DFT results

- TiVO₄ [P2₁/c, monoclinic]: LAK density of states within about 0.4 eV of the Fermi level 0.201 states/eV per atom, spin polarisation near the Fermi level 99.06 %, largest spin moment on one atom 0.985 μB